DFT results

| crystal | symmetry | method | remark | result |
|---|---|---|---|---|
| Cu2ZnIn2Se3S2 | Cm | r2SCAN+D3(BJ)-ATM | - | hole mass (harmonic mean over directions) 0.270 m_e; energy of mixing from Cu2ZnIn2S5 and Cu2ZnIn2Se5 in the Cm structure 1.307 meV/atom |
| Ca₂PbSnO₆ | No. 14 | r²SCAN | doubtful | hole mass (harmonic mean over directions) 2.254 m_e |
| Ca₄TeSeF₄ | No. 65 | r²SCAN | - | hole mass (harmonic mean over directions) 0.609 m_e; highest zone-centre vibration of the computed cell 374.4 cm⁻¹; energy of mixing from Ca2TeF2 and Ca2SeF2 in the I4/mmm structure 9.284 meV/atom |
| TiSi₂C₃ | No. 186 | GLLB-SC | - | hole mass (harmonic mean over directions) 0.619 m_e |
| BaSrNF | R3m | GGA-PBEsol | doubtful | hole mass (harmonic mean over directions) 4.380 m_e |
| Ca₄SiGe | No. 166 | HLE17 | doubtful | hole mass (harmonic mean over directions) 0.832 m_e |
| Cd₃Mg₂SSe₄ | No. 160 | r²SCAN | - | hole mass (harmonic mean over directions) 0.429 m_e |
| InScGaAl2N5 | Cm | r²SCAN | doubtful | hole mass (harmonic mean over directions) 0.905 m_e |
| Mg₂Zn₃O₅ | No. 44 | TASK | - | hole mass (harmonic mean over directions) 1.260 m_e |
| Na₂ZnGeTe₄ | No. 82 | r²SCAN | - | hole mass (harmonic mean over directions) 0.434 m_e |
| Ga2AlNP2 | Imm2 | AK13 | - | hole mass (harmonic mean over directions) 0.365 m_e |
| lithium zinc orthophosphate (LiZnPO₄) | No. 82 | TASK | - | hole mass (harmonic mean over directions) 2.894 m_e |
| BeZn₄Se₃Te₂ | No. 44 | r²SCAN | - | hole mass (harmonic mean over directions) 0.284 m_e |
| Y₄Ge₂Br₃Cl | No. 8 | HSE06+D3(BJ) | - | hole mass (harmonic mean over directions) 0.536 m_e; energy of mixing from Y2GeCl2 and Y2GeBr2 in the P-3m1 structure 1.779 meV/atom |
| K₂MgGeO₄ | No. 82 | GGA-PBEsol | - | hole mass (harmonic mean over directions) 3.675 m_e; shear modulus (Hill average) 24.87 GPa; Young's modulus (Hill average) 65.16 GPa; elastic constant C11 127.6 GPa; elastic constant C12 31.41 GPa |
| Li2CdGeS2Te2 | Fmm2 | r²SCAN | doubtful | hole mass (harmonic mean over directions) 0.654 m_e |
| Ga₂AlBSb₄ | No. 111 | r²SCAN | doubtful: the gap is so narrow that the bands may be inverted | hole mass (harmonic mean over directions) 0.107 m_e |
| Rb₃TaS₂Se₂ | No. 42 | r2SCAN+D3(BJ) | - | hole mass (harmonic mean over directions) 1.426 m_e |
| Na2In2S3Te | C2 | TASK | - | hole mass (harmonic mean over directions) 0.861 m_e |
| Ca3S2Se | P-3m1 | LDA | - | hole mass (harmonic mean over directions) 0.465 m_e |
| LiScSe₂ | No. 164 | TASK | - | hole mass (harmonic mean over directions) 0.422 m_e |
| RaAl₂Br₆ | No. 146 | HSE06+D3(BJ) | doubtful | hole mass (harmonic mean over directions) 1.982 m_e |
| In2Te5 | I4/m | MVS | - | hole mass (harmonic mean over directions) 0.556 m_e |
| Ca₂ThTe₃S | No. 38 | r²SCAN | doubtful | hole mass (harmonic mean over directions) 1.515 m_e |
| PCl₂Br | No. 1 | LDA | - | hole mass (harmonic mean over directions) 0.426 m_e; shear modulus (Hill average) 4.56 GPa; Young's modulus (Hill average) 11.91 GPa; Poisson's ratio (Hill average) 0.306 |
| Ba₂ZrGeO₆ | No. 123 | GGA-PBEsol | doubtful | hole mass (harmonic mean over directions) 1.186 m_e |
| Cd5OS4 | I-4m2 | GGA-PBEsol | - | hole mass (harmonic mean over directions) 0.244 m_e; shear modulus (Hill average) 16.54 GPa; Young's modulus (Hill average) 45.88 GPa; elastic constant C11 101.8 GPa; elastic constant C12 48.46 GPa |
| Al₃Ga₅P₃As₄Sb | No. 6 | GGA-PBEsol | - | hole mass (harmonic mean over directions) 0.200 m_e; shear modulus (Hill average) 42.22 GPa; Young's modulus (Hill average) 106.0 GPa; highest zone-centre vibration of the computed cell 437.9 cm⁻¹; energy of mixing from Ga8P3As4Sb and Al8P3As4Sb in the Pm structure 8.487 meV/atom; Poisson's ratio (Hill average) 0.255 |
| MgCdZn4Te6 | P3m1 | r²SCAN | - | hole mass (harmonic mean over directions) 0.360 m_e |
| Sr₂CaTe₃ | No. 164 | HLE17 | - | hole mass (harmonic mean over directions) 0.453 m_e |
| Cd2Pb2ZnSe5 | R3m | r²SCAN | doubtful | hole mass (harmonic mean over directions) 0.440 m_e |
| Li2ZrI6 | R-3 | rev-vdW-DF2 | - | hole mass (harmonic mean over directions) 0.755 m_e |